DFT results

[r²SCAN+rVV10] SiHMe3 adsorbed on α-cristobalite SiO2(101) with 2.4 OSiMe3 and 2.4 OH per nm², coverage 0.61 per nm², intact (remark: not checked against measurements; distant slab atoms move, so it may depend on the cell's size; one of several forms of this termination): adsorption energy, negative when adsorption is favourable = -0.38 eV
[ωB97M-V//r²SCAN+rVV10] InMe3 adsorbed on chlorinated rutile TiO2(110), with 2.6 terminal Cl and 2.6 bridging Cl per nm², coverage 0.87 per nm², intact (remark: not checked against measurements; partly dissociated, with a bond stretched by over 18%; depends on the slab's thickness; at best metastable, as a reacted form is lower in r2SCAN+rVV10): adsorption energy, negative when adsorption is favourable = -1.43 eV
[HSE06-D3//r²SCAN+rVV10] RuO4 at the mono-H-terminated Si(111) surface, one H per topmost Si, coverage 0.87 per nm², intact (remark: not checked against measurements; at best metastable, as a reacted form is lower in r2SCAN+rVV10; a bond of the surface opens): adsorption energy, negative when adsorption is favourable = -3.33 eV
[r²SCAN+rVV10] β-Si3N4(0001) surface bearing 6.0 NH2 and 6.0 NH per nm², with adsorbed N2, coverage 0.67 per nm², intact (remark: not checked against measurements): adsorption energy, negative when adsorption is favourable = -0.13 eV
[RPBE-D3//r²SCAN+rVV10] iPrOH adsorbed on Ge(100)-(2×1), with one Cl on each dimer atom, coverage 0.78 per nm², intact (remark: not checked against measurements): adsorption energy, negative when adsorption is favourable = -0.29 eV
[optB88-vdW//rev-vdW-DF2] SiClF3 adsorbate on the silicon-terminated (112) face of tetragonal-phase MoSi2 (remark: the same calculation in rev-vdW-DF2 missed its lab check): surface binding energy of the adsorbate, Eb (negative if bound) = -0.36 eV, reaction energy of formation from gaseous HF, SiH4, HCl and H2 = -5.18 eV
[optB88-vdW//rev-vdW-DF2] CH2CCH2(ads) on Cu(111) (remark: the same calculation in rev-vdW-DF2 missed its lab check): surface binding energy of the adsorbate, Eb (negative if bound) = -0.58 eV, E_f (vs. CH4(g), H2(g)) = 4.07 eV
[rev-vdW-DF2] cyclo[C(CH2CH3)(SiH3)CHCHCHCH] adsorbed on Ni/Si-terminated NiSi(010) (axes b < a < c) (remark: this method missed its lab check): surface binding energy of the adsorbate, Eb (negative if bound) = -2.72 eV, formation energy (gas-phase references: CH4, SiH4, H2) = 4.50 eV
[rev-vdW-DF2] C2H4* on Al-terminated RuAl(100) precovered with 9.3 Al*/nm², 1.07 nm² cell (remark: this method missed its lab check on clean surfaces): surface binding energy of the adsorbate, Eb (negative if bound) = -0.96 eV, change in adsorbate binding energy from the clean surface (positive = weakened, negative = strengthened) = -0.02 eV
[rev-vdW-DF2] SiCl3OCH(CH3)2 adsorbed on the Si-terminated C54 TiSi2(111) surface (remark: this method missed its lab check): surface binding energy of the adsorbate, Eb (negative if bound) = -0.58 eV, formation energy with gas-phase CH4, H2O, SiH4, HCl and H2 molecules as reference = -1.85 eV
[rev-vdW-DF2//r²SCAN+rVV10] W(NtBu)2(NMe2)2 adsorbed on bare bixbyite In2O3(111), coverage 0.56 per nm², intact (remark: not checked against measurements): adsorption energy, negative when adsorption is favourable = -2.07 eV
[r²SCAN+rVV10//rev-vdW-DF2] N(CH3)3 adspecies on the Al termination of Al3Ti(110) (remark: the same calculation in rev-vdW-DF2 missed its lab check): surface binding energy of the adsorbate, Eb (negative if bound) = -1.13 eV, formation energy (gas-phase references: CH4, NH3, H2) = 1.83 eV
[rev-vdW-DF2//r²SCAN+rVV10] AlMe2Cl adsorbed on AlN(10-10), with one F on each top Al and one H on each top N, coverage 1.08 per nm², intact (remark: not checked against measurements; counts from the monomer, though the vapour can be largely dimers): adsorption energy, negative when adsorption is favourable = -0.97 eV
[ωB97M-V//r²SCAN+rVV10] NO on the fully Si–H terminated 4H-SiC(0001) surface, coverage 1.02 per nm², intact (remark: not checked against measurements; at best metastable, as a reacted form is lower in r2SCAN+rVV10): adsorption energy, negative when adsorption is favourable = -0.09 eV
[r²SCAN+rVV10//rev-vdW-DF2] CH3CH(CH3)NCHCHNC(CH2)CH3/CoAl(110) with mixed Al/Co termination (remark: the same calculation in rev-vdW-DF2 missed its lab check; the slab's lower magnetic state isn't used): surface binding energy of the adsorbate, Eb (negative if bound) = -4.45 eV, formation energy (gas-phase references: CH4, NH3, H2) = 6.43 eV
[r²SCAN+rVV10] tricarbonyl(1,3-cyclohexadiene)ruthenium adsorbed on Ru(0001), with a full layer of H in fcc hollows, coverage 0.99 per nm², intact (remark: not checked against measurements): adsorption energy, negative when adsorption is favourable = -0.68 eV
[r²SCAN+rVV10] ZrCp(NMe2)3 adsorbed on bare monoclinic HfO2(-111), coverage 0.76 per nm², intact (remark: not checked against measurements): adsorption energy, negative when adsorption is favourable = -3.16 eV
[optB88-vdW//rev-vdW-DF2] Al(CH3)2F/NiAl(110) with mixed Al/Ni termination (remark: the same calculation in rev-vdW-DF2 missed its lab check): surface binding energy of the adsorbate, Eb (negative if bound) = -1.35 eV, formation energy w.r.t. Al(s) + CH4(g) + HF(g) + H2(g) = -1.69 eV
[RPA@PBEsol//r²SCAN+rVV10] MoO2Cl2 adsorbed on hydroxylated m-ZrO2(-111), 4.5 bridging OH nm⁻², coverage 0.75 per nm², intact (remark: not checked against measurements; a bond of the surface opens): adsorption energy, negative when adsorption is favourable = -2.40 eV
[rev-vdW-DF2] HCOOH adsorbed on Mo(110) precovered with 10.7 O per nm², 1.12 nm² cell (remark: this method missed its lab check on clean surfaces; the layer rearranges into a lower form than its reference): surface binding energy of the adsorbate, Eb (negative if bound) = -1.12 eV, change in adsorbate binding energy from the clean surface (positive = weakened, negative = strengthened) = 0.57 eV
[r²SCAN+rVV10] H2O2 on clean InP(110), coverage 0.68 per nm², intact (remark: this method missed its lab check; at best metastable, as a reacted form is lower in r2SCAN+rVV10): adsorption energy, negative when adsorption is favourable = -0.96 eV
[r²SCAN+rVV10] In(acac)3 adsorbed on hydroxylated wurtzite ZnO(0001), with 5.6 bridging OH per nm², coverage 0.69 per nm², intact (remark: not checked against measurements; partly dissociated, with a bond stretched by over 18%; the slab has an unscreened polarization field; a bond of the surface opens): adsorption energy, negative when adsorption is favourable = -2.22 eV
[RPBE//rev-vdW-DF2] Al(acac)Cl2 adsorbed on Al-terminated θ-CuAl2(001), acac: acetylacetonate (remark: the same calculation in rev-vdW-DF2 missed its lab check; an adsorbate has partly split): surface binding energy of the adsorbate, Eb (negative if bound) = -0.39 eV, formation energy relative to Al(s), CH4(g), H2O(g), HCl(g) and H2(g) = 1.85 eV
[r²SCAN+rVV10] CF4 adsorbed on hydroxylated bixbyite Y2O3(111), with 3.1 bridging OH per nm², coverage 0.52 per nm², intact (remark: not checked against measurements): adsorption energy, negative when adsorption is favourable = -0.40 eV